Crystal  Symmetry  System  Method  Remark  Result
monoclinic HfO2  P21/c  Ti on Hf's site next to a vacancy of O, charge -2, spin 1, on the O site with 4 Hf at a mean 2.20 Å, about C1 symmetry, nucleus: Hf with 7 O at 2.04 to 2.27 Å, 3.37 Å from the atom with the most spin  HSE06  -  Voronoi spin population of the atom 0.012 electrons; d contribution to the site's PAW-sphere spin magnetisation 0.010 electrons
α-Al2O3  R-3c  fluorine–hydrogen complex (F(O)–H(i)), charge -1, spin 1/2, about C1 symmetry, nucleus: F with 2 Al at 1.82 to 1.95 Å and 1 H at 2.00 Å, part of the defect, 2.87 Å from the atom with the most spin  PBEsol on HSE06 geometries  this charge is never the stable one  Voronoi spin population of the atom 0.065 electrons
cubic GaAs  -  arsenic–gallium divacancy (VAs–VGa), charge +1, spin 1/2, about Cs symmetry, nucleus: As with 3 Ga at 2.45 Å, with the most spin  HSE06  sensitive to the k-mesh  Voronoi spin population of the atom 0.471 electrons; s-orbital spin population in the atom's PAW sphere 0.020 electrons; site-projected net spin of p character (PAW sphere) 0.235 electrons; d contribution to the site's PAW-sphere spin magnetisation -0.001 electrons
diamond cubic Si  Fd-3m  tellurium–vacancy pair (TeSi–VSi), charge -1, spin 1/2, about Cs symmetry, nucleus: Si with 4 Si at 2.36 Å, 4.01 Å from the atom with the most spin, mean of 2 alike  PBEsol on HSE06 geometries  -  Voronoi spin population of the atom 0.019 electrons
anatase TiO2  -  titanium-site iron (FeTi), charge -1, spin 5/2, about D2d symmetry, nucleus: Fe with 6 O at 1.98 to 2.04 Å, part of the defect and with the most spin  DD-PBE0 on HSE06 geometries  -  Voronoi spin population of the atom 4.202 electrons
4H-SiC  P63mc  nitrogen–vacancy complex (NC–VSi), 4H polytype, charge 0, spin 3/2, on the hexagonal site of C and the quasi-cubic site of Si, about Cs symmetry, nucleus: Si with 4 C at 1.84 to 1.89 Å, 1.84 Å from the atom with the most spin, mean of 2 alike  r2SCAN on HSE06 geometries  a state with opposed spins is lower; not HSE06's ground state  Voronoi spin population of the atom 0.005 electrons
beta-Si3N4  P63/m  B on Si's site next to interstitial H, charge -1, spin 1/2, about C1 symmetry, nucleus: Si with 4 N at 1.73 to 1.76 Å, 2.57 Å from the atom with the most spin  HSE06  this charge is never the stable one  Voronoi spin population of the atom -0.003 electrons; site-projected net spin of p character (PAW sphere) -0.002 electrons; d contribution to the site's PAW-sphere spin magnetisation -0.001 electrons
diamond-cubic Ge  -  boron–vacancy pair (BGe–VGe), at the measured lattice, charge 0, spin 1/2, about Cs symmetry, nucleus: Ge with 4 Ge at 2.45 to 2.46 Å, 4.09 Å from the atom with the most spin  DD-PBE0 on HSE06 geometries  sensitive to the k-mesh  Voronoi spin population of the atom 0.035 electrons
α-quartz SiO2  P3221  silicon-site scandium (ScSi), charge 0, spin 1/2, about C1 symmetry, nucleus: Si with 4 O at 1.59 to 1.63 Å, 4.18 Å from the atom with the most spin  PBEsol on HSE06 geometries  HSE06, which gave the structure, may spread the hole too far  Voronoi spin population of the atom 0.000 electrons
monoclinic InGaZnO4  P2/m  fluorine–fluorine complex (F(O)–F(i)), Ga and Zn ordered in rows, charge +2, spin 1, on the O site with 2 Ga and 2 Zn at a mean 1.99 Å, about C1 symmetry, nucleus: F with 1 Ga at 1.89 Å and 2 Zn at 2.00 to 2.03 Å, part of the defect, 4.51 Å from the atom with the most spin  PBEsol on HSE06 geometries  the defect's images may have set the spin's place  Voronoi spin population of the atom 0.021 electrons
cubic Y2O3  Ia-3  interstitial O, charge -1, spin 1/2, about C1 symmetry, nucleus: Y with 6 O at 2.24 to 2.32 Å, 3.96 Å from the atom with the most spin  DD-PBE0 on HSE06 geometries  this charge is never the stable one  Voronoi spin population of the atom 0.001 electrons
monoclinic ZrO2  P21/c  fluorine–hydrogen complex (F(i)–H(i)), charge +1, spin 1/2, about C1 symmetry, nucleus: F with 2 O at 2.14 to 2.31 Å and 3 Zr at 2.25 to 2.47 Å, part of the defect, 2.14 Å from the atom with the most spin  PBEsol on HSE06 geometries  -  Voronoi spin population of the atom 0.091 electrons
hexagonal La2O3  P-3m1  nitrogen–vacancy complex (NO–VLa), charge +1, spin 1/2, on the O site with 4 La at a mean 2.39 Å, about C1 symmetry, nucleus: La with 6 O at 2.34 to 2.56 Å and 1 N at 3.26 Å, 3.26 Å from the atom with the most spin  PBEsol on HSE06 geometries  -  Voronoi spin population of the atom 0.006 electrons
bixbyite In2O3  -  indium-site ruthenium (RuIn), charge +2, spin 3/2, on the In site with 6 O at a mean 2.18 Å, about S6 symmetry, nucleus: Ru with 6 O at 1.96 to 1.97 Å, part of the defect and with the most spin  DD-PBE0 on HSE06 geometries  -  Voronoi spin population of the atom 2.184 electrons
wurtzite AlN  -  interstitial carbon (C(i)), charge +1, spin 1/2, about Cs symmetry, nucleus: C with 1 N at 1.24 Å and 2 Al at 1.95 to 1.96 Å, part of the defect, 1.24 Å from the atom with the most spin  r2SCAN on HSE06 geometries  -  Voronoi spin population of the atom 0.265 electrons